DFT results

Compound; Space group; System; Method; Calculated band gap [eV]
BaBi2HfO6; R3; +0.75% shear strain between [0001] and [1-100]; PBEsol; 2.87
ScMn5; P6/mmm; on the lattice of ScCo5; vdW-DF-C09; 0.00